Crystal  Space group  System  Theory  Remark  Result
C40 NbSi2  P6422  (11-20) facet, film thickness 4.0 Å  r2SCAN+SOC  -  D(E) averaged from about 0.2 eV below to about 0.2 eV above E_F 0.549 states/eV per atom
Ti2GaN  P63/mmc  (10-10) surface, 12.9 Å film  GGA-PBEsol  -  D(E) averaged from about 0.2 eV below to about 0.2 eV above E_F 0.690 states/eV per atom
RhPd5  Cmmm  (100) facet, film thickness 7.7 Å  GGA-PBEsol  doubtful  D(E) averaged from about 0.2 eV below to about 0.2 eV above E_F 2.072 states/eV per atom
CsCl-type TmAu  Pm-3m  -  HISS  -  D(E) averaged from about 0.2 eV below to about 0.2 eV above E_F 2.879 states/eV per atom; spin polarisation of the electronic states near the Fermi level -83.99 %; maximum atom-resolved spin moment 1.552 μB
Hf2Pd3Ag  P4mm  (110) facet, film thickness 4.8 Å  GGA-PBEsol  -  D(E) averaged from about 0.2 eV below to about 0.2 eV above E_F 0.674 states/eV per atom
Ti2V3Si4  P21/c  (100) facet, film thickness 12.1 Å  WC  -  D(E) averaged from about 0.2 eV below to about 0.2 eV above E_F 0.566 states/eV per atom
CoPdSi  P4/nmm  (100) facet, film thickness 3.5 Å  GGA-PBEsol  -  D(E) averaged from about 0.2 eV below to about 0.2 eV above E_F 1.089 states/eV per atom; spin polarisation of the electronic states near the Fermi level -67.87 %; maximum atom-resolved spin moment 1.061 μB
AgSn5Sb4  I4/mmm  (100) facet, film thickness 12.0 Å  HISS  -  D(E) averaged from about 0.2 eV below to about 0.2 eV above E_F 0.304 states/eV per atom